the intermediate in the aqueous oxidation of the Ge-Ge bond of Ge(OGeH3)2(GeH3)-GeH3 (a cluster model of germanium under its native oxide) by H2O2, 3 further explicit waters, etchant at 1 mol/L, multistep oxidation; at this point: adduct | B3LYP-D4/C-PCM | Ge–Ge distance to the leaving group: 2.461 Å
AlI₂* on Al/Cu-terminated θ-CuAl₂(101) | r2SCAN+rVV10//rev-vdW-DF2 (remark: the same calculation in rev-vdW-DF2 missed its lab check) | formation energy, ΔE_form, using solid Al, HI gas and H₂ gas as references: -3.22 eV
the gas-phase oxidative addition Ni(PF3)3 + CH3CH2I → Ni(C2H5)I(PF3)3 | ωB97X-D3(BJ) (remark: the path may end in a higher isomer of the product) | Hirshfeld charge of the nickel atom in the product: -0.15 e
otherwise H-covered Si(110), band of the symmetric C-H stretch of CH3 bonded to Si (mixed with the symmetric C-H stretch of CH3 bonded to Ga; one mode per cell) at the reacting site after the step Ga(CH3)3(g) → Ga(CH3)2* + CH3* (at two bonded surface atoms (bare Si and bare Si)), 1.3 nm² cell | PBEsol (remark: the product may have lower forms) | average interatomic distance in the bonds that stretch: 1.104 Å
RuO₄(ads) → RuO₃(ads) + O(ads) on Ru(101̄5) at a H precoverage of 14.8 nm⁻², 1.35 nm² cell | RPBE//rev-vdW-DF2 (remark: the layer has a lower arrangement that the search missed; further bonds break past the saddle) | transition-state energy referenced to the vapour-phase reactant: -1.98 eV | TS energy shift, covered minus clean surface, gas-referenced: 2.59 eV
one Si atom on free-standing single-layer 1H-WS₂ with an opposite-face S divacancy of minimal separation, at the transition state for passing through | r2SCAN+rVV10 (remark: bonds of the sheet break open) | magnetic moment from the integrated net spin density: 0.00 Bohr magnetons
tetragonal Ru₂Al₃ in I4/mmm, disorder due to antisite defects, long-range order parameter 0.00, where 1 is ordered and 0 random, begun with parallel moments, atoms at rest, averaged over directions, two spin channels in parallel | r2SCAN + Kubo-Greenwood on PBEsol geometries (remark: not checked against measurements; spin mixing could raise it; the lattice partly rebuilt itself on relaxing; a cell changed shape, which a film might not allow; this functional tends to overestimate metals' moments; relaxed without spin) | electrical resistivity in the T → 0 limit: 225 μΩ-cm
bare beta-Ga₂O₃(010), reaction Ga* + 3 Hdmae(g) → Ga vacancy holding 3 H + Ga(dmae)3(g) (dmae = 2-dimethylaminoethoxide) at a top Ga atom (originally bonded to 3 O), 1.37 nm² cell | HSE06-D3(BJ)//r2SCAN+rVV10 (remark: r2SCAN+rVV10 missed its lab check on which materials etch; the surface is metastable, as it has a lower form) | overall reaction energy per atom removed: -3.31 eV
YAl3N4 in Cm, Ce on Al's site, an ordered alloy, on the 2a site with 4 N neighbours at a mean 1.96 Å | DD-RSH-CAM (remark: less sure for a partly filled d or f shell; not checked against measurements) | (+1/0) CTL above the VBM: 2.09 eV | (+1/0) CTL below the CBM: 2.17 eV
trigonal Pt₂Al₃ in P3̄m1, freestanding 1.06 nm (011̄2) film, 15 atomic layers | RPBE on rescaled r2SCAN geometries | N(EF): 0.294 states/(eV atom)
gaseous AsO2I, name: iododioxoarsenic | binary-encounter-Bethe (BEB) theory on G0W0 levels//ωB97X-D3(BJ) (remark: this method missed its lab check) | maximum total EI cross section: 10.9 Å²
nitrogen vacancy with an added fluorine atom near the interface of HfO₂ deposited on GaN(0001), 1.5 Å into the GaN from interface 1, the Ga face, (0001), of GaN against HfO2 | r2SCAN (remark: one site in one model; shallow levels aren't counted; includes a wider rearrangement of the stack; its depth differs with its charge) | q(EF = E_VBM), GaN: 2 e | most stable defect charge when the Fermi energy is at the bottom of the GaN conduction band: 0.00 e